1. Rb2KTlBr4 (P2/m), neutral Tl-on-K antisite, 32-atom cell: r2SCAN mean outward shift of the defect site's first shell of neighbours 0.032 Å, largest shift of a host atom 0.035 Å
2. rhombohedral Co2 Ni3 Pt1 (0001) (R-3m), 6.2 Å thin film: PBEsol+DMFT largest lasting moment of a d shell in the paramagnet 1.464 μB, largest instantaneous moment of a d shell 1.836 μB, mass enhancement of the quasiparticles 3.343
3. rhombohedral Ir1 Pt1 Rh2 (11-20) (R-3m), 5.4 Å thin film: HSE12s density of states within about 0.2 eV of the Fermi level 1.240 states/eV per atom
4. monoclinic As1 Ge1 La4 S2 (P2/m), neutral vacant As site (Va_{As}), 32 atoms per supercell: r2SCAN+SOC density of states within about 0.4 eV of the Fermi level 0.385 states/eV per atom
5. trigonal Bi5 S4 Sb1 Te5 (P3m1), Br substitutional on S (Br_{S}) (site 1 of 4), substitution level 1/12: rVV10 lattice constant a 4.324 Å, lattice constant c 29.56 Å, mean distance from the doped site to its 3 nearest neighbours 3.145 Å, change in volume per atom 1.480 %
6. tetragonal In6 Ni1 (P4/mmm), Al substitutional on In (Al_{In}) (site 3 of 3), substitution level 1/24: PBEsol density of states within about 0.4 eV of the Fermi level 0.489 states/eV per atom
7. Fe2P2O7, (010) film, about 12 Å thick, with Cr for the outermost Fe: r2SCAN electron affinity 3.07 eV
8. Hf2STe3 (Pm): r2SCAN density of states within about 0.4 eV of the Fermi level 0.148 states/eV per atom
9. orthorhombic Fe2 Mn2 Ni2 Pd1 (Imm2): MACE-MPA-0 (machine-learned potential) bulk modulus 125 GPa
10. SrY2Ni4Ga2 (C2/m), (001) surface, 7.8 Å film: r2SCAN+rVV10 work function 3.18 eV
11. tetragonal Cu2 Ge1 Mn1 S4 (I-42m), Hg substitutional on Cu (Hg_{Cu}), substitution level 1/8: HSE06 (remark: doubtful: it includes the strain energy of another functional's geometry) substitution energy 2.12 eV
12. tetragonal Al1 Pd2 Sc1 Sr1 (I-4m2), Pb substitutional on Al (Pb_{Al}), substitution level 1/5: PBEsol density of states within about 0.4 eV of the Fermi level 0.710 states/eV per atom
13. rhombohedral Ga4 In1 P5 (11-20) (R3m), 3.9 Å thin film: r2SCAN (remark: doubtful: it includes the strain energy of another functional's geometry) surface energy 0.65 J/m2
14. Ti4Mo3Al9 (P4/mmm), neutral Ti vacancy (site 3 of 3), 32-atom cell, from the pure elements: vdW-DF-cx (remark: doubtful: it includes the strain energy of another functional's geometry) formation energy 1.73 eV
15. tetragonal C4 Co1 Cs1 O4 (I-4), Cl substitutional on O (Cl_{O}), substitution level 1/16: PBEsol calculated gap between filled and empty levels 0.859 eV
16. Ta2MoCo5 (Pmmm): r2SCAN lattice constant a 3.630 Å, lattice constant b 3.637 Å, lattice constant c 7.574 Å, density 12.49 g/cm³, mean distance to the nearest neighbour 2.550 Å, mean distance from Mo to its 12 nearest neighbours 2.659 Å
17. tetragonal Ca1 Ga1 Ge1 Rh2 (100) (P4/nmm), 8.3 Å thin film: r2SCAN-L density of states within about 0.2 eV of the Fermi level 0.455 states/eV per atom
18. rhombohedral Bi1 In1 O3 (R3c): r2SCAN+D3(BJ) formation energy -1.58 eV/atom
19. monoclinic Se8 Sn1 Ti2 Zr1 (P2/m), ultrathin sheet, 1-layer: HSE06+D3(BJ) calculated band gap 0.47 eV
20. monoclinic I3 In1 Sn1 (001) (C2/m), 11.6 Å thin film: HSE06 calculated band gap 2.27 eV
21. La3CuO6 (Cmc21), neutral O vacancy (site 4 of 4), 40-atom cell: r2SCAN+rVV10 calculated widest gap near the Fermi level 1.441 eV, calculated gap between filled and empty levels 0.481 eV
22. monoclinic Al1 Ga4 N3 P2 (100) (C2), 11.5 Å thin film: HISS calculated smallest direct gap 1.413 eV
23. cubic Cl6 Fe1 Fr2 Na1 (Fm-3m), neutral vacant Cl site (Va_{Cl}), 30 atoms per supercell: PBEsol calculated widest gap near the Fermi level 0.792 eV, calculated gap between filled and empty levels 0.000 eV
24. monoclinic Ge4 Mo3 Si4 Ta1 (Pm), Al substitutional on Si (Al_{Si}) (next to 3 Ge, 3 Mo, 2 Si and 2 Ta), substitution level 1/8: r2SCAN density of states within about 0.4 eV of the Fermi level 0.287 states/eV per atom